Calculated properties

Q: What does DD-RSH-CAM give for Er on Hf's site in HfSiO4 in I41/amd (remark: a lower state may be missing; a charge may not be stable; this method missed its lab check on levels)?
A: The luminescence band width at 300 K for capture of an electron by the defect with charge 0 is 0.83 eV.

Q: What does r2SCAN molecular dynamics give for the recoil ejection of AlF from the surface of fluorinated Al₂O₃(11̄02) (α phase) with 8.2 terminal and 8.2 bridging F atoms/nm² (kick along the outward surface normal applied to AlF as a unit, 3 Al-O and 2 Al-F surface bonds, Al 1.57 Å beneath the topmost atom, 1.22 nm² supercell, T = 0 K) (remark: not checked against measurements)?
A: The estimated residual outward kinetic energy of AlF after escape, for a recoil energy of 15.79 eV is 1.24 eV.

Task: estimate the PBEsol result for the band of the Hf-Cl stretch of Cl bonded to Hf (one mode per cell) at the reacting site after the step HfCl3* → HfCl2* + Cl* (earlier: HfCl4 dissociates at its bond to Cl) on bare m-HfO₂(1̄11) (A_cell = 1.3 nm²) (remark: such values missed their lab check in r2SCAN+rVV10; the product may have lower forms; less sure, as it couples to atoms that were held).
Answer: harm. freq. 383 cm-1

Q: What does detailed balance with unit sticking on rev-vdW-DF2 give for CH₂CHCCH* on Ir(100) (remark: this method missed its lab check on binding energies)?
A: The log₁₀ of the desorption rate coefficient in s⁻¹ at 200 °C is -28.2, the log₁₀ of the desorption rate coefficient in s⁻¹ at 300 °C is -19.9 and the log₁₀ of the desorption rate coefficient in s⁻¹ at 400 °C is -14.1.

Task: estimate the r²SCAN result for F on O's site in amorphous Ga-Zn oxide (Ga:Zn = 5:1) (at an O site originally bonded to Ga at 1.81 Å, Ga at 1.92 Å, Zn at 2.02 Å) (remark: a learned potential made the glass; not checked against measurements; one site in one model).
Answer: reaction energy Er for occupying the vacant O site from ½F₂ (charge state going from 0 to +1, electron chemical potential at the CBM, negative if downhill) -4.24 eV and reaction energy Er for occupying the vacant O site from ½F₂ (charge state going from +2 to +1, electron chemical potential at the CBM, negative if downhill) -5.03 eV

Q: What does rev-vdW-DF2 give for the reaction Ti(N(CH3)2)3Cp(g) + 4 SiH3Cl(g) → TiSi2(s) + CpH(g) + 3 CH3NCH2(g) + 2 SiCl2(g) + 7 H2(g) (remark: this method missed its lab check, putting depositions too far uphill)?
A: The reaction energy from total electronic energies is 6.50 eV, the reaction Gibbs energy at 200 °C with all gaseous species at partial pressures of 1 bar is 0.66 eV, the reaction Gibbs energy at 300 °C with all gaseous species at partial pressures of 1 bar is -0.40 eV and the reaction Gibbs energy at 400 °C with all gaseous species at partial pressures of 1 bar is -1.46 eV.

Q: What does HSE06 give for a titanium-on-hafnium substitution neighboring a fluorine-on-oxygen substitution in ordered Hf₀.₅Zr₀.₅O₂ in Pc (polar orthorhombic phase, Hf and Zr in alternate (001) planes, charge +2, spin 1/2, on the O site with 1 Hf and 2 Zr at a mean 2.11 Å, about C1 symmetry, nucleus: Zr with 7 O at 2.02 to 2.36 Å, 2.36 Å from the atom with the most spin) (remark: hardly checked against measurements for such a metal; the isotropic part is numerically unsure by about 3 MHz; the isotropic part lacks core polarization)?
A: The ⁹¹Zr principal hyperfine coupling constant of smallest magnitude is 2.00 MHz, the ⁹¹Zr principal hyperfine coupling constant of intermediate magnitude is 3.79 MHz and the largest-magnitude principal value of the ⁹¹Zr hyperfine tensor is 3.94 MHz.

Q: What does ωB97M-V//ωB97X-D3(BJ) give for the gas-phase ligand exchange Ti(CH3)I3 + Al(CH3)3 → Ti(CH3)2I2 + Al(CH3)2I (remark: not checked against measurements)?
A: The reaction enthalpy ΔHr (298 K) is -2.4 kJ/mol, the ΔGr at 1 bar and 100 °C is -10.5 kJ/mol, the ΔGr at 1 bar and 200 °C is -13.3 kJ/mol, the ΔGr at 1 bar and 300 °C is -16.3 kJ/mol and the ΔGr at 1 bar and 400 °C is -19.4 kJ/mol.

Task: estimate the PBEsol on r2SCAN geometries result for manganese diffusion via vacancies in titanium diboride (TiB₂) in P6/mmm (substituting for Ti, as a complex with a vacant Ti site).
Answer: local magnetic moment on Mn in the transition state 1.50 μB

Q: What does HSE06 on r2SCAN+rVV10 geometries give for monolayer TaOClBr of NbOI₂ type, Cl-top and Br-bottom (after relaxation of an initially polar structure) (remark: not checked against measurements; it has no polar well)?
A: The valence band maximum relative to the vacuum above (at X) is -6.467 eV and the CBM at Y vs. vacuum (top surface) is -4.592 eV.

Q: What does r²SCAN give for tantalum at the Σ19 (331)[11̄0] symmetric tilt grain boundary in face-centered cubic copper (solute on the Cu site 1.8 Å away from the interface plane, boundary area of 1.11 nm² per solute atom) (remark: this method missed its lab check)?
A: The solute binding energy relative to a substitutional site in bulk Cu, negative if bound is -0.07 eV.

Q: What does r2SCAN ΔSCF on r2SCAN+rVV10 geometries give for a C atom (in CO; bonded to O, and to 3 W of the surface) of reacted Mo(CO)6 (split into C5MoO5 (on O) and CO (on W)) on W(110), with half a layer of O in threefold hollows (2×1) (coverage 0.88 per nm²) (remark: not checked against measurements; other products may be lower)?
A: The C 1s core-level shift (work function of the adsorbate-free surface added) with respect to C bound to O and Mo in gaseous molybdenum hexacarbonyl is -3.17 eV, the initial-state part of the C 1s shift (relative to C bonded to O and Mo in gaseous hexacarbonylmolybdenum, after adding the adsorbate-free surface's work function) is -0.08 eV and the final-state (screening) part of the C 1s shift (relative to C bonded to O and Mo in gaseous hexacarbonylmolybdenum, after adding the adsorbate-free surface's work function) is -3.09 eV.

Task: estimate the r²SCAN result for a germanium-on-carbon substitution in Ta₂AlC in P6₃/mmc (remark: not checked against measurements).
Answer: defect formation energy of dissolved Ge, carbon chemical potential from diamond, Ge from its bulk 5.15 eV

Task: estimate the PBEsol on HSE06 geometries result for F on O's site next to a vacancy of O in hexagonal La2O3 in P-3m1 (charge -3, spin 1, on the O site with 6 La at a mean 2.73 Å and the O site with 4 La at a mean 2.39 Å, about C1 symmetry, nucleus: F with 6 La at 2.64 to 2.95 Å and 1 O at 2.98 Å, part of the defect, 2.91 Å from the atom with the most spin) (remark: the ground state is unsure).
Answer: integrated spin magnetization in the atom's Voronoi volume 0.058 electrons

Task: estimate the HSE06 result for Cd on Ga's site next to Mg on Ga's site in zinc-blende GaP in F-43m (charge -1, spin 1/2, about Cs symmetry, nucleus: Cd with 4 P at 2.48 to 2.52 Å, part of the defect, 2.52 Å from the atom with the most spin) (remark: the isotropic part lacks core polarization).
Answer: ¹¹¹Cd isotropic hyperfine coupling constant 159 MHz and ¹¹¹Cd dipolar hyperfine constant A_dip (A∥ = A_iso + 2A_dip) -31.0 MHz

Q: What does PBEsol give for the band of the twist of SiH2 bonded to I and O (mixed with the rock of SiH2 bonded to I and O; one mode per cell) at the reacting site before the step O-SiH2I* + H2O → O-SiH2(OH)* + HI (earlier: SiH2I2 binds at O-H and loses I as HI) on Q³ α-cristobalite SiO₂(101) surface (4.9 SiOH nm⁻²) (A_cell = 1.6 nm²) (remark: not checked against measurements; rough, from few k-points)?
A: The absolute IR intensity A per cell (E ∥ surface, both directions summed) is 9.6 km/mol.

Task: estimate the HSE06 on r2SCAN geometries result for an O atom (bonded to 2 In and 1 Zn; 2.99 Å from the defect) at an O vacancy holding one H (charge -1; as H on metal; the missing O was bonded to 3 In; nearest metals In at 2.1 Å, In at 2.6 Å, In at 2.6 Å, Ga at 2.6 Å and Ga at 3.1 Å) in amorphous In-Ga-Zn oxide (In:Ga:Zn = 2:1:3) (remark: such values missed their lab check; a learned potential made the glass; the structure isn't a minimum in HSE06; it may ionize in a larger cell; metals trap two of the electrons, and in HSE06 such forms are almost never as stable as charge +1).
Answer: NQCC C_Q for ¹⁷O 5.29 MHz

Q: What does ωB97M-V/SMD//B3LYP-D4 give for the combined attack of HF and H₃O⁺ on a SiH₂(OH)-GeH₃ cluster representing SiGe with Si–Ge bond rupture in aqueous medium (associative route in 1 M pre-associated etchant with 3 extra explicit solvent waters, an alternative to the lowest-lying route located) (remark: this method missed its lab check; ωB97M-V's barriers for Ge and SiGe are far above those from measured etch rates)?
A: The Gibbs free energy of activation ΔG‡ at 25 °C for the greatest climb from the reactants or any previously reached minimum is 93.0 kJ/mol.

Q: What does ωB97M-V//ωB97X-D3(BJ) give for the gas-phase ligand exchange Ir(acac)(CO)2 + TiCl4 → IrCl(CO)2 + Ti(acac)Cl3 (acac: acetylacetonate) (remark: not checked against measurements)?
A: The TS enthalpy at 298 K relative to separated reactants (singlet pathway, step 1 of 2) is 15.0 kJ/mol.

Task: estimate the RPBE//r2SCAN+rVV10 result for the etch step Br2(g) → Br (on 1 As) + Br (on 1 In) (Br2 breaking its Br-Br bond) on bare InAs(110) (1.57 nm² cell) (remark: not checked against measurements; a barrierless path may exist; the saddle may be that of another motion).
Answer: activation barrier relative to the adsorbed reactants 0.21 eV, relative TS energy (separated reactants = 0) -0.16 eV and energy barrier for the reverse reaction 1.48 eV

Task: estimate the HSE06 on r2SCAN geometries result for a Ga atom (bonded to 4 O; 3.88 Å from the defect) (the lower in coupling of 2 such) at an O vacancy holding two H (charge +2; as one H on metal and a hydroxyl; the missing O was bonded to 3 Ga; nearest metals Ga at 2.0 Å, Ga at 2.1 Å, Ga at 2.3 Å, Ga at 2.8 Å and Ga at 3.1 Å) in amorphous In-Ga oxide (In:Ga = 1:2) (remark: such values missed their lab check; a learned potential made the glass).
Answer: ⁷¹Ga C_Q -10.3 MHz

Task: estimate the r2SCAN molecular dynamics result for one impact of a neutral 25 eV Kr atom on (2×1)-reconstructed Si₀.₅Ge₀.₅(100) surface with every dimer atom capped by a single Cl (incident at 0° to the surface normal, trajectory 0.53 Å from Cl (height 2.0 Å above the top) and 1.22 Å from a top-level Ge, 0 K slab, snapshot at peak projectile force) (remark: one trajectory, not a mean).
Answer: F_projectile 24.3 eV/Å, nearest-neighbour projectile–Cl separation dNN 1.83 Å, instantaneous penetration depth of the projectile from the topmost host atom (negative above it) -3.47 Å and kinetic energy of the projectile 12.16 eV

Q: What does HISS + one-dimensional multiphonon theory with HSE06 coupling give for a silicon interstitial in silicon (Si) (N↑ − N↓ equivalent to 1 μB at q = +1 and 0 μB at q = 0, higher-lying local minimum at q = 0) (remark: one charge is never the lowest (negative U); one vibration describes it poorly; from an extrapolated curve; such values missed their lab check badly, and real capture can be far faster)?
A: The σn(T = 300 K) for direct multiphonon capture of an electron at a defect of charge +1 is 6.5e-15 cm² and the hole capture cross-section σp at 300 K via direct multiphonon emission, defect charge q = 0 before capture is 6.8e-17 cm².

Task: estimate the PBEsol ΔSCF on r2SCAN+rVV10 geometries result for a Cl atom (bonded to 3 Rh of the surface; one of 2 alike) of reacted MoOCl4 (split into Cl2MoO (on Rh) and 2 × Cl (on Rh)) on adsorbate-free Rh (111) facet (adsorbed at an areal density of 1.01/nm²) (remark: its lab check passed, but had no case like this; other products may be lower).
Answer: BE(Cl 2p3/2) relative to the Fermi edge with single-line experimental calibration 198.71 eV